With DFT-r2SCAN, we obtain for LaMg2Al (Cmcm) an unscreened Drude plasma frequency ħω_p of 2.29 eV, a minimum unscreened plasma energy over polarizations of 2.18 eV, an energy of the lowest-lying plasmon of 11.59 eV, a plasmonic figure of merit −ε′/ε″ at 633 nm of 0.34, an opaque-surface solar absorptance α_sol of 37 % and a luminous transmittance of a 10 nm thick film of 19 %. With DFT-r2SCAN, we obtain for Ca4SiSb (P4/mmm) an unscreened Drude plasma frequency ħω_p of 2.47 eV, an energy of the lowest-lying plasmon of 0.83 eV, an optical transparency window width ΔE above the plasmon of 0.36 eV, an opaque-surface solar absorptance α_sol of 70 %, a luminous transmittance of a 10 nm thick film of 53 % and a width of the hyperbolic frequency range of 0.00 eV. With DFT-r2SCAN, we obtain for Sc3Pd4Cd (R-3m) an unscreened Drude plasma frequency ħω_p of 5.26 eV, an energy of the lowest-lying plasmon of 10.68 eV, a plasmonic figure of merit −ε′/ε″ at 633 nm of 0.60, an opaque-surface solar absorptance α_sol of 37 %, a luminous transmittance of a 10 nm thick film of 51 % and a width of the hyperbolic frequency range of 0.00 eV. Calculations on Co3Ga2Ge (Cmmm) with DFT-r2SCAN yield an unscreened Drude plasma frequency ħω_p of 5.59 eV, a minimum unscreened plasma energy over polarizations of 5.24 eV, an opaque-surface solar absorptance α_sol of 47 %, a luminous transmittance of a 10 nm thick film of 30 % and an average interband ε₂ between 800 and 2500 nm of 8.7. With DFT-r2SCAN, we obtain for Rh2ZnAl (Pmma) an unscreened Drude plasma frequency ħω_p of 5.62 eV, a minimum unscreened plasma energy over polarizations of 5.30 eV, an energy of the lowest-lying plasmon of 19.52 eV, a plasmonic figure of merit −ε′/ε″ at 633 nm of 0.03, an opaque-surface solar absorptance α_sol of 42 % and a luminous transmittance of a 10 nm thick film of 28 %. Calculations on Hf6WZn5 (Cmmm) with DFT-r2SCAN yield an unscreened Drude plasma frequency ħω_p of 2.59 eV, a minimum unscreened plasma energy over polarizations of 2.10 eV, an energy of the lowest-lying plasmon of 16.73 eV, an opaque-surface solar absorptance α_sol of 47 %, a luminous transmittance of a 10 nm thick film of 19 % and a width of the hyperbolic frequency range of 0.00 eV. With r2SCAN+rVV10, we obtain for Y3SnTe2 (Immm) an unscreened Drude plasma frequency ħω_p of 3.77 eV, a minimum unscreened plasma energy over polarizations of 3.62 eV, an energy of the lowest-lying plasmon of 15.44 eV, an opaque-surface solar absorptance α_sol of 61 %, a luminous transmittance of a 10 nm thick film of 40 % and a width of the hyperbolic frequency range of 0.00 eV. Calculations on Ti2Mn3Si (P63/mmc) with DFT-r2SCAN yield an unscreened Drude plasma frequency ħω_p of 2.48 eV, an energy of the lowest-lying plasmon of 19.20 eV, a plasmonic figure of merit −ε′/ε″ at 633 nm of 0.00, an opaque-surface solar absorptance α_sol of 41 %, a luminous transmittance of a 10 nm thick film of 19 % and an average interband ε₂ between 800 and 2500 nm of 44. Calculations on Rh7Ir3 (C2/m) with DFT-r2SCAN yield an unscreened Drude plasma frequency ħω_p of 8.52 eV, a minimum unscreened plasma energy over polarizations of 7.76 eV, an energy of the lowest-lying plasmon of 9.10 eV, a plasmonic figure of merit −ε′/ε″ at 633 nm of 0.96, an opaque-surface solar absorptance α_sol of 17 % and a luminous transmittance of a 10 nm thick film of 9 %. Calculations on Y4PdAg2Ga (R-3m) with DFT-r2SCAN yield an unscreened Drude plasma frequency ħω_p of 4.15 eV, a minimum unscreened plasma energy over polarizations of 4.00 eV, an energy of the lowest-lying plasmon of 11.73 eV, a plasmonic figure of merit −ε′/ε″ at 633 nm of 0.17, an opaque-surface solar absorptance α_sol of 44 % and a luminous transmittance of a 10 nm thick film of 42 %. With DFT-r2SCAN, we obtain for TiCuGeAs (P4/nmm) an unscreened Drude plasma frequency ħω_p of 2.86 eV, a minimum unscreened plasma energy over polarizations of 1.80 eV, an energy of the lowest-lying plasmon of 18.69 eV, an opaque-surface solar absorptance α_sol of 45 %, a luminous transmittance of a 10 nm thick film of 21 % and a width of the hyperbolic frequency range of 0.00 eV. Calculations on Au5In (Cmmm) with DFT-r2SCAN yield an unscreened Drude plasma frequency ħω_p of 7.93 eV, a minimum unscreened plasma energy over polarizations of 7.41 eV, a plasmonic figure of merit −ε′/ε″ at 633 nm of 1.5, an opaque-surface solar absorptance α_sol of 21 %, a luminous transmittance of a 10 nm thick film of 39 % and a width of the hyperbolic frequency range of 0.00 eV. Calculations on PdCuGa5 (C2/c) with DFT-r2SCAN yield an unscreened Drude plasma frequency ħω_p of 4.35 eV, a minimum unscreened plasma energy over polarizations of 4.19 eV, an energy of the lowest-lying plasmon of 13.91 eV, a plasmonic figure of merit −ε′/ε″ at 633 nm of 0.53, an opaque-surface solar absorptance α_sol of 27 % and a luminous transmittance of a 10 nm thick film of 12 %. With r2SCAN+rVV10, we obtain for FrPdTe (C2/m) an unscreened Drude plasma frequency ħω_p of 2.71 eV, a minimum unscreened plasma energy over polarizations of 0.22 eV, an energy of the lowest-lying plasmon of 2.02 eV, an optical transparency window width ΔE above the plasmon of 0.00 eV, an opaque-surface solar absorptance α_sol of 70 % and a luminous transmittance of a 10 nm thick film of 80 %. With DFT-r2SCAN, we obtain for Ti5NbPt2 (P-4m2) an unscreened Drude plasma frequency ħω_p of 3.28 eV, a minimum unscreened plasma energy over polarizations of 2.94 eV, an energy of the lowest-lying plasmon of 13.48 eV, a plasmonic figure of merit −ε′/ε″ at 633 nm of 0.32, an opaque-surface solar absorptance α_sol of 36 % and a luminous transmittance of a 10 nm thick film of 18 %. With DFT-r2SCAN, we obtain for LaGeSi (Immm) an unscreened Drude plasma frequency ħω_p of 4.78 eV, a minimum unscreened plasma energy over polarizations of 3.32 eV, an energy of the lowest-lying plasmon of 13.75 eV, a plasmonic figure of merit −ε′/ε″ at 633 nm of 0.24, an opaque-surface solar absorptance α_sol of 41 % and a luminous transmittance of a 10 nm thick film of 27 %. Calculations on YOsB4 (Pbam) with DFT-r2SCAN yield an unscreened Drude plasma frequency ħω_p of 2.94 eV, a minimum unscreened plasma energy over polarizations of 2.64 eV, an energy of the lowest-lying plasmon of 21.30 eV, an opaque-surface solar absorptance α_sol of 56 %, a luminous transmittance of a 10 nm thick film of 34 % and a width of the hyperbolic frequency range of 0.00 eV. Calculations on LaAgSn2 (P4/nmm) with DFT-r2SCAN yield an unscreened Drude plasma frequency ħω_p of 4.23 eV, a minimum unscreened plasma energy over polarizations of 2.62 eV, an energy of the lowest-lying plasmon of 12.62 eV, a plasmonic figure of merit −ε′/ε″ at 633 nm of 0.28, an opaque-surface solar absorptance α_sol of 37 % and a luminous transmittance of a 10 nm thick film of 33 %. With DFT-r2SCAN, we obtain for Ca3Ag2Au2 (Cmmm) an unscreened Drude plasma frequency ħω_p of 4.87 eV, a minimum unscreened plasma energy over polarizations of 4.57 eV, an energy of the lowest-lying plasmon of 8.99 eV, a plasmonic figure of merit −ε′/ε″ at 633 nm of 1.1, an opaque-surface solar absorptance α_sol of 32 % and a luminous transmittance of a 10 nm thick film of 48 %. With DFT-r2SCAN, we obtain for Ti4ZnC2Sb (P-6m2) an unscreened Drude plasma frequency ħω_p of 3.68 eV, a minimum unscreened plasma energy over polarizations of 1.76 eV, an energy of the lowest-lying plasmon of 15.89 eV, a plasmonic figure of merit −ε′/ε″ at 633 nm of 0.36, an opaque-surface solar absorptance α_sol of 42 % and a luminous transmittance of a 10 nm thick film of 33 %. With DFT-r2SCAN, we obtain for Ga4Al3 (P63/m) an unscreened Drude plasma frequency ħω_p of 6.45 eV, a minimum unscreened plasma energy over polarizations of 5.11 eV, an energy of the lowest-lying plasmon of 14.05 eV, a plasmonic figure of merit −ε′/ε″ at 633 nm of 1.7, an opaque-surface solar absorptance α_sol of 15 % and a luminous transmittance of a 10 nm thick film of 10 %. Calculations on Ga2CrTe4 (P-3m1) with r2SCAN+rVV10 yield an unscreened Drude plasma frequency ħω_p of 2.05 eV, a minimum unscreened plasma energy over polarizations of 1.90 eV, an energy of the lowest-lying plasmon of 15.83 eV, an opaque-surface solar absorptance α_sol of 69 %, a luminous transmittance of a 10 nm thick film of 54 % and a width of the hyperbolic frequency range of 0.00 eV. With DFT-r2SCAN, we obtain for RhPd2Bi4 (C2/m) an unscreened Drude plasma frequency ħω_p of 4.89 eV, a minimum unscreened plasma energy over polarizations of 4.01 eV, an energy of the lowest-lying plasmon of 15.55 eV, a plasmonic figure of merit −ε′/ε″ at 633 nm of 0.59, an opaque-surface solar absorptance α_sol of 32 % and a luminous transmittance of a 10 nm thick film of 23 %. Calculations on Sc2Au4Zn3 (C2/m) with DFT-r2SCAN yield an unscreened Drude plasma frequency ħω_p of 4.51 eV, a minimum unscreened plasma energy over polarizations of 4.09 eV, an energy of the lowest-lying plasmon of 11.68 eV, a plasmonic figure of merit −ε′/ε″ at 633 nm of 0.57, an opaque-surface solar absorptance α_sol of 35 % and a luminous transmittance of a 10 nm thick film of 32 %.